PBEsol predicts that Ge_i^0 in tetragonal TiGeSb in #129 (relative to the pure elements, supercell of 24 atoms) has a formation energy of 3.38 eV.
PBEsol predicts that a neutral N vacancy (site 3 of 6) in AlGaB4N6 in Pm (24-atom cell, from the pure elements) has a formation energy of 2.50 eV.
PET-OMat-S+D3(BJ) (machine-learned potential) gives a neutral P vacancy (next to 4 In) in In3AlP4 in Pmm2 (32-atom cell, from the pure elements) a formation energy of 2.05 eV.
PBEsol gives v_Zr^0 in rhombohedral ordered Hf0.6Zr0.4N in #166 (relative to the pure elements, supercell of 30 atoms) (remark: doubtful) a formation energy of 3.34 eV.
PBE+D2 predicts that a neutral Al vacancy in LiAlSe2 in R-3m (28-atom cell, from the pure elements) (remark: doubtful: it includes the strain energy of another functional's geometry) has a formation energy of 4.42 eV.
r2SCAN predicts that a neutral As vacancy in Li2Mg3As2S in P4/mmm (32-atom cell, from the pure elements) (remark: doubtful: it includes the strain energy of another functional's geometry) has a formation energy of 2.13 eV.
PBEsol gives Ge_Pb^0 in trigonal PbSi2Ge3 in #156 (relative to the pure elements, supercell of 24 atoms) (remark: doubtful: it includes the strain energy of another functional's geometry) a formation energy of -0.81 eV.
revPBE+D3(BJ) gives v_Te^0 (site 6 of 9) in triclinic BiSb5Te9 in #1 (relative to the pure elements, supercell of 30 atoms) (remark: doubtful: it includes the strain energy of another functional's geometry) a formation energy of 2.37 eV.
PET-MAD-S 1.6 (machine-learned potential) gives C_N^0 in tetragonal Zr2CN in #129 (relative to the pure elements, supercell of 32 atoms) a formation energy of 1.69 eV.
PET-OMat-S (machine-learned potential) gives Ge_i^0 in monoclinic Ge7Si5 in #8 (Ge-rich environment, 36 atoms per supercell) a formation energy of 3.41 eV.
SevenNet-l3i5 (machine-learned potential) predicts that Li_Al^0 in rhombohedral LiAl in #166 ((111) biaxial strain ε = +2%, 32-atom cell, Li-rich limit) has a formation energy of -0.33 eV.
PBE gives Va_V^0 in tetragonal rutile VO2 (O-rich environment, 24 atoms per supercell) (remark: doubtful: it includes the strain energy of another functional's geometry) a formation energy of -3.00 eV.
LDA gives a neutral Se vacancy (site 2 of 3) in Zn2SSe in P3m1 (36-atom cell, from the pure elements) (remark: doubtful: it includes the strain energy of another functional's geometry) a formation energy of 4.15 eV.
PET-OMat-S (machine-learned potential) gives a neutral Cd-on-Te antisite (next to 1 Cd, 1 Pb and 4 Sn) in Pb2CdSn3Te6 in P4/mmm (24-atom cell, from the pure elements) a formation energy of 1.28 eV.
PBE predicts that v_Si^0 (next to 1 Ge and 3 Si) in triclinic Sn6Ge3Si5 in #1 (relative to the pure elements, supercell of 28 atoms) has a formation energy of 1.60 eV.
PET-OMat-S (machine-learned potential) gives a neutral Al interstitial in GaAl5N6 in Cm (24-atom cell, from the pure elements) a formation energy of 6.83 eV.